We ran MACE-MPA-0+D3(BJ) (machine-learned potential) on smirnite (Bi2O5Te) and found that its formation energy per atom is -1.45 eV/atom.